compound; symmetry; case; experiment; functional; remark; specific surface energy [J/m²]
cubic strontium fluoride; -; (1 1 1)-oriented surface, 16.9 Å thick film; surface energy = 0.42 J/m² (single crystal, (111) face, cleavage); rev-vdW-DF2; doubtful: it includes the strain energy of another functional's geometry; 0.48
fcc copper; -; (1 1 0)-oriented surface, 5.1 Å thick film; Cu (Fm-3m): mean surface energy = 1.75 J/m² (in ultra high vacuum or helium); AM05; doubtful: it includes the strain energy of another functional's geometry; 1.90
Al₃Cu; Pm3̄m; (1 1 1)-oriented surface, 9.1 Å thick film; -; PET-OMat-S (machine-learned potential); -; 0.74
Fe2Co; Fmmm; (100) surface, 5.6 Å film; -; MEAM (force field); -; 2.38
beta-gallium(III) oxide; C2/m; (1 0 0)-oriented surface, 18.2 Å thick film; -; DFT-r2SCAN; doubtful: it includes the strain energy of another functional's geometry; 0.73
wurtzite magnesium oxide; P6₃mc; (101̄0)-oriented surface, 14.3 Å thick film; MgO (Fm-3m): mean surface energy = 1 J/m² (298 K); PW91; doubtful: it includes the strain energy of another functional's geometry; 1.33
VNb₂Si₆; C222; (0 0 1)-oriented surface, 19.5 Å thick film; -; DFT-r2SCAN; doubtful: it includes the strain energy of another functional's geometry; 2.27
Pd₂ScNa; P4/mmm; (1 1 0)-oriented surface, 4.6 Å thick film; -; DFT-PBE; -; 0.80
SiC2; P-3m1; (11-20) surface, 8.7 Å film; -; rev-vdW-DF2; doubtful: it includes the strain energy of another functional's geometry; 2.05
Hf2NbN3; Immm; (001) surface, 4.7 Å film; -; SevenNet-0 (machine-learned potential); -; 2.42
ordered Mg₀.₆Zn₀.₄O; C2/m; (1 0 0)-oriented surface, 8.6 Å thick film; -; rigid-ion Morse (force field); -; 2.77
VAu4; I4/m; (110) surface, 4.6 Å film; -; DFT-PBEsol; doubtful: it includes the strain energy of another functional's geometry; 1.63